AM05 predicts that a substitutional Cl impurity at the Se site (Cl_{Se}) in ordered Mg0.25Cd0.75Se0.25Te0.75 (Amm2, #38) (1 in 4) (remark: doubtful: it includes the strain energy of another functional's geometry) has a ΔE_sub of 0.6 eV.

PET-OMat-S (machine-learned potential) gives a substitutional Sn impurity at the vanadium site (Sn_{V}) in CsVCl6 (F-43m, #216) (1 in 4) a ΔE_sub of 1.6 eV.

DFT-HSE06 predicts that a substitutional Au impurity at the Ag site (Au_{Ag}) in AgGa2Se4 (P-42m, #111) (1 in 4) has a ΔE_sub of 0.4 eV.

DFT-PBEsol gives a substitutional N impurity at the O site (N_{O}) (next to 2 Pt and 1 Ti) in TiPtO4 (I41md, #109) (1 in 24) a ΔE_sub of 3.0 eV.

DFT (LDA) gives a substitutional Ca impurity at the In site (Ca_{In}) (site 1 of 2) in bixbyite indium sesquioxide (1 in 16) (remark: doubtful: it includes the strain energy of another functional's geometry) a ΔE_sub of -1.0 eV.

DFT-r2SCAN gives Lu substituting for Ag in AgAlTe2 (I-42d) (1 in 10) (remark: doubtful: it includes the strain energy of another functional's geometry) a ΔE_sub of 0.9 eV.

MACE-MPA-0 (machine-learned potential) gives a substitutional Be impurity at the Si site (Be_{Si}) (12-fold site) in titanium disilicide (C2/c, #15) (1 in 20) a ΔE_sub of 0.3 eV.

vdW-DF-C09 predicts that a substitutional Hf impurity at the Lu site (Hf_{Lu}) in lutetium(III) hydride (P-3c1, #165) (1 in 6) (remark: doubtful: it includes the strain energy of another functional's geometry) has a ΔE_sub of 0.9 eV.

DFT-HSE06 gives a substitutional In impurity at the Pd site (In_{Pd}) in Zr3PtPd2Zn3 (P31m, #157) (1 in 6) (remark: doubtful: it includes the strain energy of another functional's geometry) a ΔE_sub of 1.3 eV.

DFT (LDA) gives Bi substituting for Ti in orthorhombic CaTiO3 (Pnma) (1 in 8) (remark: doubtful: it includes the strain energy of another functional's geometry) a ΔE_sub of 8.3 eV.

DFT-HSE06 predicts that a substitutional La impurity at the Sr site (La_{Sr}) (next to 3 Au and 4 Cu) in Sr2AuCu (P21/m, #11) (1 in 16) has a ΔE_sub of 0.0 eV.

DFT-r2SCAN predicts that a substitutional B impurity at the P site (B_{P}) (3-fold site) in Ba3Cu4P4 (P-3m1, #164) (1 in 12) has a ΔE_sub of 4.1 eV.

SOGGA predicts that In substituting for Si (next to 9 Si, 4 Ti and 1 W) in Ti3WSi8 (C222) (1 in 16) (remark: doubtful: it includes the strain energy of another functional's geometry) has a ΔE_sub of 2.0 eV.

DFT-PBEsol predicts that a substitutional Zn impurity at the Ta site (Zn_{Ta}) in alpha-ditantalum carbide (1 in 18) has a ΔE_sub of 3.1 eV.

WC predicts that a substitutional Pt impurity at the Pd site (Pt_{Pd}) (site 2 of 5) in HfPd12In3 (P4/mmm, #123) (1 in 24) (remark: doubtful: it includes the strain energy of another functional's geometry) has a ΔE_sub of 0.1 eV.

PET-OMAD-S (machine-learned potential) gives a substitutional P impurity at the Se site (P_{Se}) (site 4 of 4) in W3ReSe8 (Imm2, #44) (1 in 16) (remark: doubtful: it includes the strain energy of another functional's geometry) a ΔE_sub of 0.2 eV.

DFT-r2SCAN predicts that Ti substituting for Te in TeO3 (R-3c) (1 in 8) has a ΔE_sub of -2.9 eV.

DFT-r2SCAN gives a substitutional vanadium impurity at the W site (site 3 of 3) in W5Mo (P4/mmm, #123) (1 in 20) a ΔE_sub of -0.4 eV.

MACE-MPA-0 (machine-learned potential) predicts that a substitutional Rh impurity at the Ga site (Rh_{Ga}) in wurtzite gallium monophosphide (P63mc, #186) (1 in 18) has a ΔE_sub of 0.8 eV.

SevenNet-l3i5 (machine-learned potential) predicts that Hf substituting for Bi in Bi4Si3O12 (I-43d) (1 in 8) has a ΔE_sub of -5.2 eV.

DFT-PBEsol predicts that a substitutional W impurity at the Sb site (W_{Sb}) in Y6Sb2As3Te (P-1, #2) (1 in 6) has a ΔE_sub of 6.8 eV.

DFT-PBEsol gives a substitutional Se impurity at the Te site (Se_{Te}) (site 1 of 3) in Sc4SiTe3 (P2/c, #13) (1 in 12) a ΔE_sub of -0.9 eV.

optB88-vdW predicts that Ag substituting for Ru in RuRh4Al5 (P4/mmm) (1 in 4) (remark: doubtful: it includes the strain energy of another functional's geometry) has a ΔE_sub of 1.6 eV.

DFT-HSE06 gives a substitutional P impurity at the C site (P_{C}) in tetragonal yttrium dicarbide (1 in 16) a ΔE_sub of 0.6 eV.

DFT-r2SCAN gives a substitutional C impurity at the B site (C_{B}) in dimanganese boride (I4/mcm, #140) (1 in 8) a ΔE_sub of 1.7 eV.

MACE-MPA-0 (machine-learned potential) gives a substitutional Zn impurity at the Cu site (Zn_{Cu}) in Mg4La2PtCu (Amm2, #38) (1 in 4) a ΔE_sub of 0.0 eV.

r2SCAN+rVV10 gives a substitutional In impurity at the Ge site (In_{Ge}) in GeSb4Se4 (P-3m1, #164) (1 in 4) a ΔE_sub of -0.7 eV.

MS2 predicts that Br substituting for I (next to 6 Ca) in SrCaNI (P-6m2) (1 in 8) (remark: doubtful: it includes the strain energy of another functional's geometry) has a ΔE_sub of -0.7 eV.

DFT-r2SCAN predicts that a substitutional Ga impurity at the Zn site (Ga_{Zn}) (next to 1 Se and 3 Te) in ordered Hg0.25Zn0.75Se0.25Te0.75 (Amm2, #38) (1 in 12) has a ΔE_sub of 1.1 eV.

DFT-PBEsol predicts that a substitutional Sb impurity at the P site (Sb_{P}) in CsPO2H2 (Pnma, #62) (1 in 8) has a ΔE_sub of 4.1 eV.

DFT-PBEsol gives a substitutional Cu impurity at the Ag site (Cu_{Ag}) (4-fold site) in CaAg5F8 (I-4, #82) (1 in 10) a ΔE_sub of -1.0 eV.

PET-OMAD-S (machine-learned potential) predicts that In substituting for Ge in GeSi5 (P2) (1 in 8) has a ΔE_sub of 1.0 eV.